Simulation summary

r2SCAN+rVV10 predicts that the band of the symmetric Si-Cl stretch of Cl bonded to Si (the higher in wavenumber of 2 such; one mode per cell) at the reacting site after the step O-H* + Si2Cl6 → O-Si(SiCl3)Cl2* + HCl (SiCl3 = trichlorosilyl) on amorphous SiO2 with 4.1 OH per nm² (1.5 nm² cell) (remark: not checked against measurements; one small patch, and a learned potential made the glass; the product may have lower forms; less sure, as it couples to atoms that were held) has a surface-normal component of the infrared intensity per cell of 25 km/mol. PBEsol gives the band of the skeletal bend at Mo bonded to Cl and three O (one mode per cell) at the reacting site after the step O-H* + MoO2Cl2 → O-MoO2Cl* + HCl on Si0.5Ge0.5(100) with each dimer bearing OH at its Si end and H at its Ge end, on alternating sides from dimer to dimer along the row (in-plane cell area of 1.2 nm²) (remark: not checked against measurements; one random arrangement of the alloy; the product may have lower forms) a surface-normal component of the infrared intensity per cell of 0.1 km/mol. r2SCAN+rVV10 predicts that the band of the symmetric C-H stretch of CH3 bonded to Si (3 modes per cell) at the reacting site after the step O-H* + SiMe3(NMe2) → O-SiMe3* + HNMe2 on OH-terminated monoclinic ZrO2(001) (7.5 bridging OH nm⁻²) (in-plane cell area of 1.1 nm²) (remark: not checked against measurements; the product may have lower forms) has a surface-normal component of the infrared intensity per cell of 1.4 km/mol. r2SCAN+rVV10 gives the band of the bend of SiH bonded to three Si (18 modes per cell) on H/Si(111) at 1 ML coverage (one H atop each surface Si) (in-plane cell area of 1.2 nm²) (remark: not checked against measurements) a surface-normal component of the infrared intensity per cell of 0.0 km/mol. PBEsol predicts that the band of the antisymmetric Si-Cl stretch of Cl bonded to Si (2 modes per cell) at the reacting site after the step O-Si(SiCl3)Cl2* + H2O → O-Si(SiCl3)Cl(OH)* + HCl (earlier: Si2Cl6 binds at O-H and loses Cl as HCl; SiCl3 = trichlorosilyl) on amorphous InGaZnO4 with 6.9 OH per nm² (1.2 nm² cell) (remark: not checked against measurements; one small patch, and a learned potential made the glass; another conformer than in r2SCAN+rVV10; the product may have lower forms) has a surface-normal component of the infrared intensity per cell of 7.5 km/mol. PBEsol predicts that the band of the scissor of CH2 bonded to C and Ru (one mode per cell) at the reacting site after the step Pt(MeCp)Me3 → C9H15Pt* + H* (Pt(MeCp)Me3 dissociates at a C-H bond of the ring's methyl) on p(2×2)-O on Ru(0001) at a quarter monolayer in hcp hollows (in-plane cell area of 1.0 nm²) (remark: not checked against measurements; the product may have lower forms) has a surface-normal component of the infrared intensity per cell of 3.9 km/mol. PBEsol gives the band of the Al-O stretch of OH bonded to two Al (one mode per cell) at the reacting site after the step O-HfCl3* + H2O → O-HfCl2(OH)* + HCl (earlier: HfCl4 binds at O-H and loses Cl as HCl) on hydroxylated α-Al2O3(0001) with a bridging OH density of 15.3 nm⁻² (in-plane cell area of 1.4 nm²) (remark: not checked against measurements; the product may have lower forms; less sure, as it couples to atoms that were held) a surface-normal component of the infrared intensity per cell of 0.9 km/mol. rev-vdW-DF2 predicts that the band of the umbrella of CH3 bonded to C (mixed with the wag of CH2 bonded to C and N; one mode per cell) at the reacting site after the step N-Hf(NH2)(NEtMe)2* + NH3 → N-Hf(NH2)2(NEtMe)* + HNEtMe (earlier: Hf(NEtMe)4 binds at N-H and loses NEtMe as HNEtMe, then NH3 replaces the grafted group's NEtMe with NH2, releasing HNEtMe) on β-Si3N4(0001) with 6.0 NH2 and 6.0 NH per nm² (1.5 nm² cell) (remark: not checked against measurements; the product may have lower forms) has a surface-normal component of the infrared intensity per cell of 0.2 km/mol.